We ran DFT-r2SCAN on Mn3V3Si2 in R32 and found that its bulk modulus is 87 GPa.
When MgSr2H6 in P-3m1 is calculated with r2SCAN+rVV10, the bulk modulus is 48 GPa.